Simulation summary

| formula | space group | system | functional | remark | result |
|---|---|---|---|---|---|
| Ga6NP5 | C222 | neutral P interstitial, 24-atom cell, from the pure elements | r²SCAN+D4 | - | formation energy 2.7 eV |
| Cs2PbF2Cl2 | I4/mmm | (100)-oriented surface, d_slab = 9.7 Å | N12-SX | doubtful: it includes the strain energy of another functional's geometry | surface energy 0.2 J/m² |
| Ba2SrCaTe4 (barium strontium calcium telluride) | P2/m | Bi incorporated on the Te sublattice (next to 3 Ba, 2 Ca and 1 Sr), 1 out of 16 | DFT (PBEsol) | doubtful: the moment doesn't fit the electron count, so bands are partly filled on this k-mesh | net spin moment of the cell 0.866 μB; largest spin moment on one atom 0.356 μB |
| TiRu3Al2 | P4/mmm | neutral Ti-on-Al antisite, 24-atom cell | rMS-RPBEl | - | density of states within about 0.4 eV of the Fermi level 0.569 states/eV per atom |
| intermetallic Pt2AuCu2Pd3 | C2/m | - | r²SCAN-L | - | computed band gap 0.0 eV |
| Ba4PbAt4 | C2/m | (110)-oriented surface, d_slab = 9.6 Å | TM | - | computed band gap 0.6 eV |
| TaMo3Ge4Si4 | Pm | Al incorporated on the Si sublattice (next to 3 Ge, 3 Mo, 2 Si and 2 Ta), 1 out of 8 | DFT (PBEsol) | - | substitution energy 0.8 eV |
| stannite Ag2CdGeSe4 | I-42m | Zn incorporated on the Ag sublattice, 1 out of 8 | SCAN+rVV10 | - | computed gap between filled and empty levels 0.000 eV |